Simulation summary

Pb<sub>2</sub>LaF<sub>7</sub> [I4, no. 79], element: F, temperature: 800, vacancies: 0
functional: PET-MAD corrected by r²SCAN, by classical dynamics
remark: the mean slope of a curved Arrhenius plot
E<sub>a</sub> for F diffusion (perfect lattice, DFT-corrected MLIP-MD): 0.50 eV